Relaxed structures from a DFT study of Al(C2H5)3 adsorbed on Al-terminated Al3Ta(110) precovered with 5.0 I per nm²

They can include metastable forms and reference structures, such as a clean host or a free molecule. Learned potentials proposed many of the starting structures, and made any amorphous part.

A slab (Al66I7Ta18), relaxed in rev-vdW-DF2 with the first 48 atoms held:
91
Lattice="10.8783 0 0 -2.7196 12.8247 0 0 0 25" pbc="T T F"
Al 1.36 2.138 6
Al 4.079 2.138 6
Al 6.799 2.138 6
Al 9.518 2.138 6
Al -1.36 6.412 6
Al 1.36 6.412 6
Al 4.079 6.412 6
Al 6.799 6.412 6
Al -1.36 10.687 6
Al 1.36 10.687 6
Al 4.079 10.687 6
Al 6.799 10.687 6
Al 0 0 7.36
Ta 2.72 0 7.36
Al 5.439 0 7.36
Ta 8.159 0 7.36
Ta 0 4.275 7.36
Al 2.72 4.275 7.36
Ta 5.439 4.275 7.36
Al 8.159 4.275 7.36
Al 0 8.55 7.36
Ta 2.72 8.55 7.36
Al 5.439 8.55 7.36
Ta 8.159 8.55 7.36
Al 1.36 2.138 8.72
Al 4.079 2.138 8.72
Al 6.799 2.138 8.72
Al 9.518 2.138 8.72
Al -1.36 6.412 8.72
Al 1.36 6.412 8.72
Al 4.079 6.412 8.72
Al 6.799 6.412 8.72
Al -1.36 10.687 8.72
Al 1.36 10.687 8.72
Al 4.079 10.687 8.72
Al 6.799 10.687 8.72
Ta 0 0 10.079
Al 2.72 0 10.079
Ta 5.439 0 10.079
Al 8.159 0 10.079
Al 0 4.275 10.079
Ta 2.72 4.275 10.079
Al 5.439 4.275 10.079
Ta 8.159 4.275 10.079
Ta 0 8.55 10.079
Al 2.72 8.55 10.079
Ta 5.439 8.55 10.079
Al 8.159 8.55 10.079
Al 1.361 2.129 11.418
Al 4.078 2.137 11.419
Al 6.806 2.136 11.425
Al 9.517 2.129 11.423
Al 1.368 6.4 11.417
Al 4.079 6.412 11.442
Al 6.791 6.425 11.418
Al -1.359 10.696 11.423
Al 1.352 10.688 11.425
Al 4.081 10.687 11.419
Al 6.798 10.696 11.418
Al -1.359 6.413 11.451
Ta 0.004 4.264 12.711
Ta 5.443 4.297 12.742
Ta 2.716 8.526 12.745
Ta 8.155 8.563 12.71
Ta 2.721 0.01 12.755
Ta 5.438 12.815 12.754
Al 0 0.001 12.953
Al 5.439 0.001 12.958
Al 2.726 4.282 12.973
Al 5.433 8.543 12.976
Al 8.168 4.302 13.071
Al -0.009 8.523 13.066
Al 1.373 2.145 14.128
Al 4.066 2.137 14.122
Al 6.824 2.121 14.126
Al 9.493 2.131 14.131
Al 1.329 6.381 14.127
Al 6.83 6.441 14.125
Al -1.336 10.692 14.133
Al 1.333 10.705 14.125
Al 4.094 10.691 14.121
Al 6.787 10.68 14.129
Al -1.36 6.414 14.235
Al 4.083 6.41 14.267
I -0.026 2.072 16.517
I 5.44 2.139 16.519
I 2.407 5.59 16.453
I 5.788 7.231 16.459
I 2.719 10.666 16.516
I 8.181 10.778 16.517
I -1.328 6.465 16.828

A slab (Al66I7Ta18), relaxed in rev-vdW-DF2 with the first 48 atoms held:
91
Lattice="10.8783 0 0 -2.7196 12.8247 0 0 0 25" pbc="T T F"
Al 1.36 2.138 6
Al 4.079 2.138 6
Al 6.799 2.138 6
Al 9.518 2.138 6
Al -1.36 6.412 6
Al 1.36 6.412 6
Al 4.079 6.412 6
Al 6.799 6.412 6
Al -1.36 10.687 6
Al 1.36 10.687 6
Al 4.079 10.687 6
Al 6.799 10.687 6
Al 0 0 7.36
Ta 2.72 0 7.36
Al 5.439 0 7.36
Ta 8.159 0 7.36
Ta 0 4.275 7.36
Al 2.72 4.275 7.36
Ta 5.439 4.275 7.36
Al 8.159 4.275 7.36
Al 0 8.55 7.36
Ta 2.72 8.55 7.36
Al 5.439 8.55 7.36
Ta 8.159 8.55 7.36
Al 1.36 2.138 8.72
Al 4.079 2.138 8.72
Al 6.799 2.138 8.72
Al 9.518 2.138 8.72
Al -1.36 6.412 8.72
Al 1.36 6.412 8.72
Al 4.079 6.412 8.72
Al 6.799 6.412 8.72
Al -1.36 10.687 8.72
Al 1.36 10.687 8.72
Al 4.079 10.687 8.72
Al 6.799 10.687 8.72
Ta 0 0 10.079
Al 2.72 0 10.079
Ta 5.439 0 10.079
Al 8.159 0 10.079
Al 0 4.275 10.079
Ta 2.72 4.275 10.079
Al 5.439 4.275 10.079
Ta 8.159 4.275 10.079
Ta 0 8.55 10.079
Al 2.72 8.55 10.079
Ta 5.439 8.55 10.079
Al 8.159 8.55 10.079
Al 1.36 2.131 11.422
Al 4.077 2.14 11.419
Al 6.802 2.143 11.418
Al 9.516 2.135 11.421
Al 1.361 6.422 11.414
Al 4.08 6.423 11.414
Al 6.805 6.42 11.429
Al 9.513 6.419 11.428
Al -1.355 10.682 11.446
Al 1.363 10.678 11.406
Al 4.077 10.679 11.403
Al 6.795 10.683 11.447
Ta 2.725 0.015 12.717
Ta 8.154 0.017 12.717
Ta 0 4.275 12.72
Ta 5.44 4.274 12.723
Ta 8.16 8.551 12.74
Al 5.439 0.039 12.934
Ta 2.72 8.539 12.866
Al -0.019 8.554 12.975
Al 5.46 8.551 12.975
Al 8.159 12.8 13.007
Al 2.717 4.244 13.05
Al 8.161 4.275 13.072
Al 1.229 10.815 14.041
Al 4.21 10.815 14.032
Al 1.372 2.11 14.131
Al 4.069 2.125 14.133
Al 6.815 2.132 14.132
Al 9.504 2.117 14.128
Al 1.345 6.349 14.113
Al 4.093 6.348 14.115
Al 6.824 6.429 14.131
Al 9.493 6.431 14.132
Al -1.398 10.67 14.211
Al 6.835 10.671 14.219
I 2.73 9.473 15.843
I 5.44 1.774 16.525
I 0.001 1.969 16.527
I 0.066 6.58 16.536
I 5.373 6.557 16.538
I -0.772 10.838 16.743
I 6.24 10.823 16.757

A slab (Al66I7Ta18), relaxed in rev-vdW-DF2 with the first 48 atoms held:
91
Lattice="10.8783 0 0 -2.7196 12.8247 0 0 0 25" pbc="T T F"
Al 1.36 2.138 6
Al 4.079 2.138 6
Al 6.799 2.138 6
Al 9.518 2.138 6
Al -1.36 6.412 6
Al 1.36 6.412 6
Al 4.079 6.412 6
Al 6.799 6.412 6
Al -1.36 10.687 6
Al 1.36 10.687 6
Al 4.079 10.687 6
Al 6.799 10.687 6
Al 0 0 7.36
Ta 2.72 0 7.36
Al 5.439 0 7.36
Ta 8.159 0 7.36
Ta 0 4.275 7.36
Al 2.72 4.275 7.36
Ta 5.439 4.275 7.36
Al 8.159 4.275 7.36
Al 0 8.55 7.36
Ta 2.72 8.55 7.36
Al 5.439 8.55 7.36
Ta 8.159 8.55 7.36
Al 1.36 2.138 8.72
Al 4.079 2.138 8.72
Al 6.799 2.138 8.72
Al 9.518 2.138 8.72
Al -1.36 6.412 8.72
Al 1.36 6.412 8.72
Al 4.079 6.412 8.72
Al 6.799 6.412 8.72
Al -1.36 10.687 8.72
Al 1.36 10.687 8.72
Al 4.079 10.687 8.72
Al 6.799 10.687 8.72
Ta 0 0 10.079
Al 2.72 0 10.079
Ta 5.439 0 10.079
Al 8.159 0 10.079
Al 0 4.275 10.079
Ta 2.72 4.275 10.079
Al 5.439 4.275 10.079
Ta 8.159 4.275 10.079
Ta 0 8.55 10.079
Al 2.72 8.55 10.079
Ta 5.439 8.55 10.079
Al 8.159 8.55 10.079
Al 1.355 2.137 11.43
Al 4.077 2.134 11.431
Al 6.8 2.134 11.43
Al 9.522 2.135 11.43
Al -1.356 6.407 11.405
Al 1.356 6.406 11.404
Al -1.358 10.689 11.418
Al 1.356 10.691 11.418
Al 4.084 10.681 11.423
Al 6.794 10.681 11.423
Al 4.07 6.409 11.451
Al 6.809 6.406 11.45
Ta 2.718 0.003 12.724
Ta 5.439 4.274 12.723
Ta 2.715 8.58 12.724
Ta 8.161 8.578 12.726
Ta 5.438 12.823 12.72
Ta -0.001 4.265 12.864
Al -0.001 8.605 12.936
Al 5.441 0.018 12.994
Al 2.745 4.285 13.028
Al 8.132 4.286 13.029
Al 5.438 8.536 13.023
Al 8.156 12.812 12.965
Al 1.486 6.55 14.026
Al 9.389 6.549 14.031
Al 1.387 2.057 14.143
Al 4.067 2.131 14.142
Al 6.809 2.132 14.143
Al 9.489 2.057 14.142
Al -1.373 10.702 14.137
Al 1.375 10.702 14.137
Al 4.067 10.69 14.139
Al 6.805 10.689 14.14
Al 4.111 6.4 14.223
Al 6.762 6.398 14.218
I 0.003 5.237 15.845
I -0.001 1.488 16.52
I 5.439 1.89 16.543
I 0.005 10.402 16.531
I 5.431 10.536 16.541
I 3.531 6.358 16.768
I 7.356 6.366 16.762

A slab (Al66I7Ta18), relaxed in rev-vdW-DF2 with the first 48 atoms held:
91
Lattice="10.8783 0 0 -2.7196 12.8247 0 0 0 25" pbc="T T F"
Al 1.36 2.138 6
Al 4.079 2.138 6
Al 6.799 2.138 6
Al 9.518 2.138 6
Al -1.36 6.412 6
Al 1.36 6.412 6
Al 4.079 6.412 6
Al 6.799 6.412 6
Al -1.36 10.687 6
Al 1.36 10.687 6
Al 4.079 10.687 6
Al 6.799 10.687 6
Al 0 0 7.36
Ta 2.72 0 7.36
Al 5.439 0 7.36
Ta 8.159 0 7.36
Ta 0 4.275 7.36
Al 2.72 4.275 7.36
Ta 5.439 4.275 7.36
Al 8.159 4.275 7.36
Al 0 8.55 7.36
Ta 2.72 8.55 7.36
Al 5.439 8.55 7.36
Ta 8.159 8.55 7.36
Al 1.36 2.138 8.72
Al 4.079 2.138 8.72
Al 6.799 2.138 8.72
Al 9.518 2.138 8.72
Al -1.36 6.412 8.72
Al 1.36 6.412 8.72
Al 4.079 6.412 8.72
Al 6.799 6.412 8.72
Al -1.36 10.687 8.72
Al 1.36 10.687 8.72
Al 4.079 10.687 8.72
Al 6.799 10.687 8.72
Ta 0 0 10.079
Al 2.72 0 10.079
Ta 5.439 0 10.079
Al 8.159 0 10.079
Al 0 4.275 10.079
Ta 2.72 4.275 10.079
Al 5.439 4.275 10.079
Ta 8.159 4.275 10.079
Ta 0 8.55 10.079
Al 2.72 8.55 10.079
Ta 5.439 8.55 10.079
Al 8.159 8.55 10.079
Al 1.359 2.136 11.418
Al 4.081 2.127 11.421
Al 6.796 2.129 11.427
Al 9.51 2.137 11.423
Al -1.356 6.421 11.413
Al 1.364 6.413 11.448
Al 4.065 6.403 11.426
Al -1.359 10.686 11.418
Al 1.362 10.681 11.421
Al 4.085 10.672 11.429
Al 6.797 10.68 11.427
Al 6.806 6.411 11.452
Ta 2.72 0.016 12.728
Ta 8.158 0 12.726
Ta -0.005 4.293 12.743
Ta 5.434 4.271 12.719
Ta 8.164 8.563 12.728
Ta 2.722 8.541 12.756
Al 0 0.014 12.992
Al 5.44 0.019 12.992
Al 2.713 4.283 12.988
Al 5.448 8.543 13.004
Al 0.003 8.569 12.95
Al 8.149 4.306 13.067
Al 1.377 2.14 14.128
Al 6.816 2.139 14.14
Al 9.495 2.127 14.128
Al 4.073 2.157 14.136
Al 4.105 6.402 14.143
Al 9.476 6.455 14.104
Al -1.385 10.682 14.119
Al 1.388 10.683 14.127
Al 4.067 10.692 14.142
Al 6.815 10.683 14.14
Al 6.803 6.435 14.239
Al 1.379 6.423 14.261
I 5.47 1.788 16.529
I 0.005 1.944 16.529
I 3.17 5.5 16.464
I -0.295 6.882 16.471
I 5.429 10.555 16.541
I 0.007 10.888 16.507
I 6.852 6.365 16.828

A slab (Al67C6H15I7Ta18), relaxed in rev-vdW-DF2 with the first 48 atoms held:
113
Lattice="10.8783 0 0 -2.7196 12.8247 0 0 0 27.5" pbc="T T F"
Al 1.36 2.138 6
Al 4.079 2.138 6
Al 6.799 2.138 6
Al 9.518 2.138 6
Al -1.36 6.412 6
Al 1.36 6.412 6
Al 4.079 6.412 6
Al 6.799 6.412 6
Al -1.36 10.687 6
Al 1.36 10.687 6
Al 4.079 10.687 6
Al 6.799 10.687 6
Al 0 0 7.36
Ta 2.72 0 7.36
Al 5.439 0 7.36
Ta 8.159 0 7.36
Ta 0 4.275 7.36
Al 2.72 4.275 7.36
Ta 5.439 4.275 7.36
Al 8.159 4.275 7.36
Al 0 8.55 7.36
Ta 2.72 8.55 7.36
Al 5.439 8.55 7.36
Ta 8.159 8.55 7.36
Al 1.36 2.138 8.72
Al 4.079 2.138 8.72
Al 6.799 2.138 8.72
Al 9.518 2.138 8.72
Al -1.36 6.412 8.72
Al 1.36 6.412 8.72
Al 4.079 6.412 8.72
Al 6.799 6.412 8.72
Al -1.36 10.687 8.72
Al 1.36 10.687 8.72
Al 4.079 10.687 8.72
Al 6.799 10.687 8.72
Ta 0 0 10.079
Al 2.72 0 10.079
Ta 5.439 0 10.079
Al 8.159 0 10.079
Al 0 4.275 10.079
Ta 2.72 4.275 10.079
Al 5.439 4.275 10.079
Ta 8.159 4.275 10.079
Ta 0 8.55 10.079
Al 2.72 8.55 10.079
Ta 5.439 8.55 10.079
Al 8.159 8.55 10.079
Al 1.356 2.137 11.429
Al 4.079 2.134 11.43
Al 6.802 2.134 11.433
Al 9.522 2.135 11.431
Al -1.355 6.406 11.402
Al 1.358 6.406 11.406
Al 6.806 6.408 11.445
Al -1.358 10.689 11.417
Al 1.357 10.69 11.418
Al 4.084 10.68 11.424
Al 6.793 10.681 11.423
Al 4.07 6.407 11.456
Ta 2.719 0.004 12.715
Ta 5.445 4.275 12.728
Ta 2.715 8.576 12.732
Ta 8.16 8.581 12.722
Ta 5.438 12.822 12.719
Ta 0.001 4.265 12.861
Al -0.002 8.609 12.94
Al 5.441 0.015 12.988
Al 2.747 4.281 13.028
Al 8.137 4.285 13.04
Al 5.438 8.538 13.025
Al 8.156 12.812 12.962
Al 1.477 6.54 14.03
Al 9.398 6.551 14.02
Al 1.389 2.054 14.142
Al 4.064 2.128 14.139
Al 6.812 2.123 14.148
Al 9.491 2.055 14.146
Al -1.376 10.708 14.136
Al 1.373 10.707 14.137
Al 4.064 10.691 14.142
Al 6.803 10.692 14.143
Al 4.114 6.389 14.234
Al 6.768 6.402 14.2
I -0.033 5.219 15.847
I 0.056 1.472 16.505
I 5.375 1.857 16.522
I 0.004 10.459 16.524
I 5.407 10.597 16.546
I 3.549 6.193 16.77
I 7.403 6.84 16.768
H 8.298 3.304 17.704
H -0.533 7.62 18.104
H 7.724 1.985 18.743
C 8.14 3.008 18.757
H -0.468 5.158 18.844
H 6.245 4.06 19.02
C -0.247 7.313 19.123
H 9.139 2.94 19.217
H 0.856 7.31 19.161
H 5.187 7.454 19.248
C 7.245 4.019 19.489
C -0.864 5.958 19.498
Al 8.029 5.838 19.581
H -0.593 8.113 19.797
H 7.451 8.314 20.014
C 5.517 7.347 20.293
C 7.048 7.359 20.398
H 7.062 3.671 20.525
H -0.519 5.669 20.512
H 5.089 6.403 20.666
H 5.047 8.165 20.865
H 7.348 7.339 21.466

A slab (Al67C6H15I7Ta18), relaxed in rev-vdW-DF2 with the first 48 atoms held:
113
Lattice="10.8783 0 0 -2.7196 12.8247 0 0 0 27.5" pbc="T T F"
Al 1.36 2.138 6
Al 4.079 2.138 6
Al 6.799 2.138 6
Al 9.518 2.138 6
Al -1.36 6.412 6
Al 1.36 6.412 6
Al 4.079 6.412 6
Al 6.799 6.412 6
Al -1.36 10.687 6
Al 1.36 10.687 6
Al 4.079 10.687 6
Al 6.799 10.687 6
Al 0 0 7.36
Ta 2.72 0 7.36
Al 5.439 0 7.36
Ta 8.159 0 7.36
Ta 0 4.275 7.36
Al 2.72 4.275 7.36
Ta 5.439 4.275 7.36
Al 8.159 4.275 7.36
Al 0 8.55 7.36
Ta 2.72 8.55 7.36
Al 5.439 8.55 7.36
Ta 8.159 8.55 7.36
Al 1.36 2.138 8.72
Al 4.079 2.138 8.72
Al 6.799 2.138 8.72
Al 9.518 2.138 8.72
Al -1.36 6.412 8.72
Al 1.36 6.412 8.72
Al 4.079 6.412 8.72
Al 6.799 6.412 8.72
Al -1.36 10.687 8.72
Al 1.36 10.687 8.72
Al 4.079 10.687 8.72
Al 6.799 10.687 8.72
Ta 0 0 10.079
Al 2.72 0 10.079
Ta 5.439 0 10.079
Al 8.159 0 10.079
Al 0 4.275 10.079
Ta 2.72 4.275 10.079
Al 5.439 4.275 10.079
Ta 8.159 4.275 10.079
Ta 0 8.55 10.079
Al 2.72 8.55 10.079
Ta 5.439 8.55 10.079
Al 8.159 8.55 10.079
Al 1.356 2.136 11.43
Al 4.079 2.135 11.431
Al 6.803 2.134 11.434
Al 9.523 2.135 11.432
Al -1.355 6.406 11.397
Al 1.358 6.405 11.407
Al 6.805 6.409 11.444
Al -1.357 10.689 11.418
Al 1.357 10.689 11.421
Al 4.083 10.681 11.424
Al 6.794 10.683 11.421
Al 4.07 6.408 11.455
Ta 2.721 0.002 12.719
Ta 5.445 4.276 12.73
Ta 2.714 8.574 12.732
Ta 8.159 8.582 12.719
Ta 5.439 12.823 12.718
Ta 0.001 4.263 12.863
Al -0.003 8.608 12.938
Al 5.442 0.015 12.991
Al 2.746 4.281 13.031
Al 8.137 4.285 13.044
Al 5.437 8.541 13.021
Al 8.157 12.811 12.961
Al 1.471 6.538 14.036
Al 9.399 6.55 14.009
Al 1.394 2.053 14.143
Al 4.07 2.128 14.142
Al 9.493 2.056 14.149
Al -1.374 10.705 14.14
Al 1.37 10.703 14.143
Al 4.061 10.691 14.14
Al 6.803 10.694 14.139
Al 6.814 2.123 14.15
Al 4.111 6.393 14.229
Al 6.766 6.407 14.193
I -0.057 5.239 15.867
I 0.082 1.441 16.489
I 5.391 1.86 16.533
I -0.007 10.368 16.529
I 5.4 10.66 16.543
I 7.362 6.982 16.736
I 3.537 6.219 16.766
H 8.1 3.531 17.4
H 9.581 3.644 18.345
C 8.48 3.63 18.437
H 8.369 1.446 18.796
H -0.755 6.568 18.945
H 5.386 4.893 19.242
Al 7.878 5.377 19.184
H 8.582 8.608 19.182
C 8.057 2.401 19.259
H 6.965 2.354 19.39
H 5.394 7.46 19.424
C 9.339 6.619 19.726
C 6.047 5.43 19.949
C 9.024 8.087 20.048
H 8.496 2.421 20.27
C 5.44 6.795 20.302
H -0.957 8.657 20.342
H -1.073 6.142 20.613
H 4.412 6.711 20.694
H 6.069 4.79 20.854
H 8.3 8.175 20.872
H 6.035 7.318 21.067

A slab (Al67C6H15I7Ta18), relaxed in rev-vdW-DF2 with the first 48 atoms held:
113
Lattice="10.8783 0 0 -2.7196 12.8247 0 0 0 27.5" pbc="T T F"
Al 1.36 2.138 6
Al 4.079 2.138 6
Al 6.799 2.138 6
Al 9.518 2.138 6
Al -1.36 6.412 6
Al 1.36 6.412 6
Al 4.079 6.412 6
Al 6.799 6.412 6
Al -1.36 10.687 6
Al 1.36 10.687 6
Al 4.079 10.687 6
Al 6.799 10.687 6
Al 0 0 7.36
Ta 2.72 0 7.36
Al 5.439 0 7.36
Ta 8.159 0 7.36
Ta 0 4.275 7.36
Al 2.72 4.275 7.36
Ta 5.439 4.275 7.36
Al 8.159 4.275 7.36
Al 0 8.55 7.36
Ta 2.72 8.55 7.36
Al 5.439 8.55 7.36
Ta 8.159 8.55 7.36
Al 1.36 2.138 8.72
Al 4.079 2.138 8.72
Al 6.799 2.138 8.72
Al 9.518 2.138 8.72
Al -1.36 6.412 8.72
Al 1.36 6.412 8.72
Al 4.079 6.412 8.72
Al 6.799 6.412 8.72
Al -1.36 10.687 8.72
Al 1.36 10.687 8.72
Al 4.079 10.687 8.72
Al 6.799 10.687 8.72
Ta 0 0 10.079
Al 2.72 0 10.079
Ta 5.439 0 10.079
Al 8.159 0 10.079
Al 0 4.275 10.079
Ta 2.72 4.275 10.079
Al 5.439 4.275 10.079
Ta 8.159 4.275 10.079
Ta 0 8.55 10.079
Al 2.72 8.55 10.079
Ta 5.439 8.55 10.079
Al 8.159 8.55 10.079
Al 1.366 2.136 11.442
Al 4.067 2.15 11.424
Al 6.796 2.129 11.45
Al 9.532 2.12 11.407
Al 1.358 6.412 11.439
Al 4.093 6.412 11.403
Al 6.806 6.402 11.437
Al 9.507 6.4 11.418
Al 4.079 10.69 11.372
Al 6.804 10.69 11.364
Al -1.356 10.696 11.494
Al 1.366 10.696 11.507
Ta -0.003 4.263 12.7
Ta 5.45 4.297 12.704
Ta 2.736 8.511 12.691
Ta 8.157 8.519 12.723
Ta 2.724 0.045 12.905
Ta 8.167 0.003 12.852
Al 2.719 4.358 12.935
Al 5.443 8.456 12.912
Al 0.01 0.008 12.954
Al 8.158 4.274 12.967
Al 0.012 8.559 13.044
Al 5.446 0.005 13.065
Al 3.979 10.537 13.939
Al 6.864 10.541 13.937
Al 9.517 2.206 14.108
Al 4.152 2.261 14.087
Al -1.328 6.398 14.121
Al 4.053 6.406 14.125
Al 6.802 2.222 14.243
Al 1.347 2.309 14.192
Al 1.353 6.406 14.244
Al 6.797 6.365 14.26
Al 1.387 10.584 14.343
Al -1.385 10.658 14.325
Al 2.707 0.085 15.614
I 5.424 11.79 15.826
H 1.261 8.877 16.009
I 3.166 3.256 16.347
H 7.861 8.882 16.297
C 1.358 9.947 16.266
C -1.886 10.761 16.315
I 8.482 5.578 16.42
H 8.122 11.43 16.403
I -0.301 1.705 16.54
I 5.058 7.128 16.49
H 3.463 9.644 16.753
H 0.435 10.183 16.803
I 6.717 2.142 16.878
I 1.229 6.331 16.873
H -1.35 8.701 16.857
C 8.657 9.375 16.879
H -1.135 11.225 16.972
C 2.56 10.087 17.197
C 3.233 0.051 17.546
H 2.788 11.133 17.455
H 4.172 0.632 17.565
H 0.802 11.838 17.754
H 8.314 9.435 17.926
H 2.379 9.543 18.141
H 2.033 1.586 18.567
C 2.302 0.525 18.665
H -1.352 12.768 18.699
H 2.795 0.405 19.643

A slab (Al67C6H15I7Ta18), relaxed in rev-vdW-DF2 with the first 48 atoms held:
113
Lattice="10.8783 0 0 -2.7196 12.8247 0 0 0 27.5" pbc="T T F"
Al 1.36 2.138 6
Al 4.079 2.138 6
Al 6.799 2.138 6
Al 9.518 2.138 6
Al -1.36 6.412 6
Al 1.36 6.412 6
Al 4.079 6.412 6
Al 6.799 6.412 6
Al -1.36 10.687 6
Al 1.36 10.687 6
Al 4.079 10.687 6
Al 6.799 10.687 6
Al 0 0 7.36
Ta 2.72 0 7.36
Al 5.439 0 7.36
Ta 8.159 0 7.36
Ta 0 4.275 7.36
Al 2.72 4.275 7.36
Ta 5.439 4.275 7.36
Al 8.159 4.275 7.36
Al 0 8.55 7.36
Ta 2.72 8.55 7.36
Al 5.439 8.55 7.36
Ta 8.159 8.55 7.36
Al 1.36 2.138 8.72
Al 4.079 2.138 8.72
Al 6.799 2.138 8.72
Al 9.518 2.138 8.72
Al -1.36 6.412 8.72
Al 1.36 6.412 8.72
Al 4.079 6.412 8.72
Al 6.799 6.412 8.72
Al -1.36 10.687 8.72
Al 1.36 10.687 8.72
Al 4.079 10.687 8.72
Al 6.799 10.687 8.72
Ta 0 0 10.079
Al 2.72 0 10.079
Ta 5.439 0 10.079
Al 8.159 0 10.079
Al 0 4.275 10.079
Ta 2.72 4.275 10.079
Al 5.439 4.275 10.079
Ta 8.159 4.275 10.079
Ta 0 8.55 10.079
Al 2.72 8.55 10.079
Ta 5.439 8.55 10.079
Al 8.159 8.55 10.079
Al 1.356 2.137 11.429
Al 4.079 2.135 11.43
Al 6.802 2.134 11.433
Al 9.522 2.135 11.431
Al -1.355 6.406 11.402
Al 1.358 6.406 11.405
Al 6.806 6.408 11.444
Al -1.358 10.69 11.417
Al 1.357 10.69 11.418
Al 4.083 10.681 11.424
Al 6.793 10.681 11.423
Al 4.07 6.408 11.457
Ta 2.719 0.004 12.716
Ta 5.445 4.275 12.728
Ta 2.715 8.576 12.732
Ta 8.159 8.58 12.722
Ta 5.438 12.822 12.719
Ta 0.001 4.265 12.861
Al -0.003 8.609 12.94
Al 5.44 0.015 12.988
Al 2.747 4.281 13.028
Al 8.137 4.285 13.04
Al 5.437 8.538 13.024
Al 8.156 12.812 12.962
Al 1.477 6.541 14.026
Al 9.398 6.551 14.022
Al 1.387 2.054 14.143
Al 4.063 2.128 14.139
Al 6.811 2.123 14.147
Al 9.49 2.056 14.146
Al -1.376 10.708 14.136
Al 1.373 10.707 14.138
Al 4.064 10.691 14.142
Al 6.803 10.693 14.142
Al 4.112 6.39 14.237
Al 6.766 6.402 14.194
I -0.023 5.22 15.847
I 0.042 1.478 16.509
I 5.378 1.86 16.523
I 0.002 10.459 16.525
I 5.406 10.596 16.546
I 3.566 6.189 16.776
I 7.422 6.855 16.755
H 8.272 3.305 17.764
H -0.504 7.619 18.102
H 7.653 2.023 18.822
C 8.09 3.038 18.82
H -0.489 5.155 18.842
H 6.213 4.133 19.027
C -0.222 7.304 19.121
H 0.882 7.278 19.155
H 5.225 7.571 19.198
H 9.079 2.959 19.299
C 7.204 4.082 19.515
C -0.866 5.963 19.496
Al 8.024 5.886 19.579
H -0.548 8.111 19.796
H 7.51 8.384 19.958
C 5.548 7.479 20.248
C 7.079 7.449 20.36
H -0.527 5.666 20.51
H 6.996 3.762 20.554
H 5.091 6.557 20.64
H 5.1 8.323 20.799
H 7.373 7.444 21.43

A slab (Al67C6H15I7Ta18), relaxed in rev-vdW-DF2 with the first 48 atoms held:
113
Lattice="10.8783 0 0 -2.7196 12.8247 0 0 0 27.5" pbc="T T F"
Al 1.36 2.138 6
Al 4.079 2.138 6
Al 6.799 2.138 6
Al 9.518 2.138 6
Al -1.36 6.412 6
Al 1.36 6.412 6
Al 4.079 6.412 6
Al 6.799 6.412 6
Al -1.36 10.687 6
Al 1.36 10.687 6
Al 4.079 10.687 6
Al 6.799 10.687 6
Al 0 0 7.36
Ta 2.72 0 7.36
Al 5.439 0 7.36
Ta 8.159 0 7.36
Ta 0 4.275 7.36
Al 2.72 4.275 7.36
Ta 5.439 4.275 7.36
Al 8.159 4.275 7.36
Al 0 8.55 7.36
Ta 2.72 8.55 7.36
Al 5.439 8.55 7.36
Ta 8.159 8.55 7.36
Al 1.36 2.138 8.72
Al 4.079 2.138 8.72
Al 6.799 2.138 8.72
Al 9.518 2.138 8.72
Al -1.36 6.412 8.72
Al 1.36 6.412 8.72
Al 4.079 6.412 8.72
Al 6.799 6.412 8.72
Al -1.36 10.687 8.72
Al 1.36 10.687 8.72
Al 4.079 10.687 8.72
Al 6.799 10.687 8.72
Ta 0 0 10.079
Al 2.72 0 10.079
Ta 5.439 0 10.079
Al 8.159 0 10.079
Al 0 4.275 10.079
Ta 2.72 4.275 10.079
Al 5.439 4.275 10.079
Ta 8.159 4.275 10.079
Ta 0 8.55 10.079
Al 2.72 8.55 10.079
Ta 5.439 8.55 10.079
Al 8.159 8.55 10.079
Al 1.365 2.138 11.412
Al 6.794 2.145 11.399
Al 9.511 2.155 11.412
Al -1.35 6.425 11.43
Al 1.366 6.424 11.405
Al 4.079 6.418 11.403
Al 6.793 6.416 11.45
Al -1.361 10.671 11.402
Al 1.355 10.676 11.441
Al 4.08 10.684 11.439
Al 6.8 10.677 11.398
Al 4.081 2.127 11.468
Ta 8.156 0.03 12.699
Ta 5.441 4.239 12.734
Ta 0.011 4.276 12.722
Ta -0.011 12.802 12.732
Ta 2.728 8.565 12.848
Ta 8.157 8.521 12.863
Al 5.429 0.011 13.025
Al 10.87 0.028 12.973
Al 2.731 4.211 12.997
Al 8.168 4.283 12.967
Al 0.004 8.54 12.987
Al 5.442 8.548 12.995
Al 1.355 2.123 14.038
Al 1.289 6.303 14.038
Al 4.186 6.268 14.006
Al -1.288 10.783 14.021
Al 6.689 10.816 14.007
Al 9.557 2.15 14.119
Al 6.812 2.166 14.076
Al 6.795 6.329 14.234
Al 9.517 6.347 14.188
Al 1.356 10.725 14.206
Al 4.076 10.766 14.191
Al 4.063 2.083 14.289
I 2.848 7.703 15.783
I 8.106 9.451 15.829
H 5.212 1.086 15.937
H -0.008 0.273 16.128
H 1.998 4.883 16.386
C 4.323 1.381 16.527
I 8.23 2.466 16.484
Al 2.568 2.479 16.564
H 3.75 4.749 16.601
H 3.824 0.405 16.684
I -0.684 6.312 16.72
I 6.353 6.275 16.829
I 0.786 10.461 16.783
I 4.598 10.994 16.765
C 2.781 4.383 16.984
C 0.468 0.226 17.125
H -1.495 12.254 17.084
C 1.088 1.561 17.52
H 0.311 2.345 17.596
H 5.341 2.931 17.719
H 7.84 12.73 17.829
C 4.851 1.956 17.86
H 5.577 1.261 18.312
H 1.512 1.482 18.544
C 2.607 4.794 18.453
H 4.049 2.098 18.606
H 2.629 5.892 18.578
H 1.646 4.447 18.865
H 3.407 4.388 19.091
